Simulation summary

formula & space group & theory & calculated VBM–CBM gap [eV] \\
\hline
ZrGeO4 & I41/a & DFT-LDA & 3.70 \\